SrIrInGa [R3m] by r2SCAN meta-GGA -> mean atomic volume 24.2 Å³/atom
Sr2LaPtO6 [Fm-3m] by r2SCAN meta-GGA -> mean atomic volume 15.3 Å³/atom
YSc3Ir2 [Pmc21] by r2SCAN meta-GGA -> mean atomic volume 20.9 Å³/atom
Cs2Ca3Br8 [C2/m] by r2SCAN+rVV10 -> mean atomic volume 40.1 Å³/atom
Ba2MgZn3Sn4 [P-4m2] by r2SCAN meta-GGA -> mean atomic volume 26.4 Å³/atom
Ba4CoTi2O10 [Cmce] by r2SCAN+U -> mean atomic volume 14.6 Å³/atom
Hg2SiSe4 [I-4] by r2SCAN+rVV10 -> mean atomic volume 25.8 Å³/atom
Fr2MnS2 [Ibam] by r2SCAN+rVV10 -> mean atomic volume 33.4 Å³/atom
Hf2Fe3Zn [P63/mmc] by r2SCAN meta-GGA -> mean atomic volume 14.7 Å³/atom
Fe3Ni12Zn [P4/mmm] by r2SCAN meta-GGA -> mean atomic volume 10.9 Å³/atom
TlNiPuF6 [P-31c] by r2SCAN+U -> mean atomic volume 18.7 Å³/atom
MgNi6ZnN2 [Fm-3m] by r2SCAN meta-GGA -> mean atomic volume 10.6 Å³/atom